{"formula": "TiAu4", "sg": "C2/m", "case": "lead-on-titanium substitution (Pb_Ti), 1 out of 6", "xc": "HSE06", "electronic density of states near the Fermi level (within about 0.4 eV) [states/eV per atom]": 0.319}
{"formula": "Ca2Ti3O8", "sg": "C2/m", "xc": "r2SCAN0", "computed largest energy gap near the Fermi level [eV]": 5.582, "computed gap between the highest occupied and lowest unoccupied levels [eV]": 5.582}
{"formula": "Cs3CdCl5", "sg": "I4/mcm", "case": "neutral Cl vacancy (6-fold site), 36-atom cell, from the pure elements", "xc": "r2SCAN", "energy of formation [eV]": 3.5}
{"formula": "V2IrC", "case": "(11-20)-oriented film, roughly 7 angstroms thick, using the ordered phase's crystallographic axes", "xc": "r2SCAN", "electronic density of states near the Fermi level (within about 0.2 eV) [states/eV per atom]": 0.818}
{"formula": "La2Rh3CuGa4", "sg": "P-4m2", "case": "tin-on-gallium substitution (Sn_Ga) (site 2 of 3), 1 out of 16", "xc": "r2SCAN", "electronic density of states near the Fermi level (within about 0.4 eV) [states/eV per atom]": 0.654}
{"formula": "Ti3Ir2NiAl3", "sg": "P-62m", "xc": "HSE12s", "electronic density of states near the Fermi level (within about 0.4 eV) [states/eV per atom]": 0.165}
{"formula": "NaTl2AlF6(110) surface", "sg": "Fm-3m", "case": "film thickness 8.8 Å", "xc": "r2SCAN+rVV10", "ionization potential [eV]": 7.0}
{"formula": "Ca4Pd2Au(10-11) surface", "sg": "R-3m", "case": "film thickness 12.7 Å", "xc": "r2SCAN+SOC", "electronic density of states near the Fermi level (within about 0.2 eV) [states/eV per atom]": 0.491}
{"formula": "BaSr2In3", "case": "(101) film, about 8 Å thick ({310} on the underlying cubic axes)", "xc": "PBEsol", "electronic density of states near the Fermi level (within about 0.2 eV) [states/eV per atom]": 0.677}
{"formula": "hexagonal LaH3O3", "sg": "P63/m", "case": "neutral H vacancy, 28-atom cell", "xc": "HSE06", "computed gap between the highest occupied and lowest unoccupied levels [eV]": 2.654, "total spin magnetic moment of the cell [μB]": 1, "maximum local spin moment [μB]": 0.901}
{"formula": "Ir2CoPt(11-20) surface", "sg": "R3m", "case": "film thickness 4.0 Å", "xc": "PBEsol", "magnetization M [Bohr magnetons per atom]": 0.5}
{"formula": "ScNi2Zn10", "sg": "P-1", "case": "silver-on-nickel substitution (Ag_Ni), 1 out of 4", "xc": "HSE06", "substitutional energy [eV]": 0.8}
{"formula": "rutile GeO2", "sg": "P42/mnm", "experiment": "optical gap 5.35 eV (rutile, direct-allowed transition)", "xc": "LDA", "computed largest energy gap near the Fermi level [eV]": 1.458, "computed gap between the highest occupied and lowest unoccupied levels [eV]": 1.458}
{"formula": "SrMgGe(001) surface", "sg": "Pnma", "case": "film thickness 8.5 Å", "xc": "PET-MAD-S 1.6 (machine-learned potential)", "specific surface energy [J m⁻²]": 0.8}
{"formula": "Co4Pt3Pd2Ni", "sg": "P4/mmm", "case": "(110) surface, 5.6 Å film", "xc": "PBEsol", "magnetization M [Bohr magnetons per atom]": 1.1}
{"formula": "Rb2Te5", "sg": "C2/m", "xc": "r2SCAN", "computed electronic band gap [eV]": 0.6}